Calculated properties

compound & space group & case & theory & density of states within about 0.4 eV of the Fermi energy [states/eV per atom] \\
\hline
TaZr$_{3}$Y$_{3}$N$_{8}$ & R$\bar{3}$m, rhombohedral & neutral Ta self-interstitial, 60-atom simulation cell & HSE06 & 0.182 \\